Simulation summary

Experimentally, Bi2Te2Se (R-3m) has a density of 8.08 g/cm³ (kawazulite, calculated from X-ray cell). Calculations on kawazulite (Bi2Te2Se) with optB88-vdW yield a density of 7.42 g/cc and an energy relative to competing phases of -10 meV per atom.
Measurements on SrCu2GeS4 (trigonal) find a density of 4 g/cm³ (directly measured density). With r2SCAN, we obtain for SrCu2GeS4 [I-42m] a density of 4.23 g/cc, an energy relative to competing phases of 48 meV per atom and a cohesion energy of 4.06 eV/atom.
Calculations on the lanthanum palladium silicide LaPd4Si2 [P42/mnm, no. 136] with r2SCAN yield a density of 8.65 g/cc, an energy relative to competing phases of 49 meV per atom, a cohesion energy of 5.06 eV/atom and a N(EF) of 0.50 per eV per atom.
With r2SCAN, we obtain for intermetallic Rh5In7 [I4mm, no. 107] a density of 9.27 g/cc, an energy relative to competing phases of 105 meV per atom, a cohesion energy of 4.05 eV/atom and a N(EF) of 0.61 per eV per atom.
With r2SCAN, we obtain for the bismuth cadmium oxide Bi2CdO4 [P2/c, no. 13] a density of 8.01 g/cc, an energy relative to competing phases of 121 meV per atom and a cohesion energy of 3.59 eV/atom.
With r2SCAN+rVV10, we obtain for CdAg2GeTe4 [I-4, no. 82] a density of 5.97 g/cc, an energy relative to competing phases of 6 meV per atom and a cohesion energy of 2.89 eV/atom.
Calculations on hexagonal perovskite Ru2CaBa3O9 with r2SCAN yield a density of 6.01 g/cc, an energy relative to competing phases of -73 meV per atom and a cohesion energy of 5.47 eV/atom.
With r2SCAN, we obtain for PtCu5Al2 [P-4m2] a density of 9.36 g/cc, an energy relative to competing phases of 48 meV per atom, a cohesion energy of 4.38 eV/atom and a N(EF) of 0.30 per eV per atom.
When NbS2 (R3m) is measured, the density is 4.4 g/cm³ (rhombohedral, 298 K). Calculations on 3R-NbS2 with optB86b-vdW yield a density of 4.50 g/cc, an energy relative to competing phases of 10 meV per atom and a N(EF) of 0.93 per eV per atom.
Calculations on intermetallic Pd2Cu13 [P-1, no. 2] with r2SCAN yield a density of 9.62 g/cc, an energy relative to competing phases of 13 meV per atom, a cohesion energy of 3.96 eV/atom and a N(EF) of 0.32 per eV per atom.
With r2SCAN, we obtain for Sm3Co2Ge7 [Cmmm] a density of 7.98 g/cc, an energy relative to competing phases of 11 meV per atom and a N(EF) of 0.52 per eV per atom.
Calculations on Cs3CaCu4(SO4)8 [P1] with r2SCAN+U yield a density of 3.54 g/cc and an energy relative to competing phases of 71 meV per atom.
Calculations on Ga15Cu16BiTe16S16 [P1, no. 1] with r2SCANh yield a density of 5.47 g/cc and an energy relative to competing phases of 55 meV per atom.
Calculations on intermetallic LiMg2 [I4/mmm, no. 139] with r2SCAN yield a density of 1.49 g/cc, an energy relative to competing phases of -11 meV per atom, a cohesion energy of 1.72 eV/atom and a N(EF) of 0.30 per eV per atom.
With PBEsol, we obtain for the scandium molybdenum boride ScMoB4 [Immm, no. 71] a density of 5.70 g/cc, an energy relative to competing phases of 26 meV per atom and a N(EF) of 0.30 per eV per atom.
Calculations on the lutetium bismuth tantalum oxide Lu15Bi16TaO48 [R3, no. 146] with r2SCAN yield a density of 9.47 g/cc, an energy relative to competing phases of 88 meV per atom, a cohesion energy of 5.55 eV/atom and a N(EF) of 0.16 per eV per atom.